With r2SCAN on HSE06 geometries, we obtain for the complex formed by Zr on the Hf site and F on the O site in polar orthorhombic HfO₂ in Pca2₁, orthorhombic (charge 0, spin 1/2, on the O site with 3 Hf at a mean 2.10 Å, about C1 symmetry, nucleus: Hf with 7 O at 2.05 to 2.20 Å, 3.35 Å from the atom with the most spin) (remark: the electron may be partly the host's own) a N↑ − N↓ in the atom's Voronoi cell of 0.041 electrons.

Calculations on Cl on C's site next to vanadium (V, which isn't a vacancy) on Si's site in 4H-SiC in P63mc (4H polytype, charge 0, spin 1, on the quasi-cubic site of C and the quasi-cubic site of Si, about Cs symmetry, nucleus: Si with 4 C at 1.84 to 1.90 Å, 3.17 Å from the atom with the most spin, mean of 2 alike) with HSE06 yield a N↑ − N↓ in the atom's Voronoi cell of 0.005 electrons, a l = 0 projected spin population in the atom's PAW sphere of 0.001 electrons and a l = 1 component of the spin population in the atom's PAW sphere of 0.002 electrons.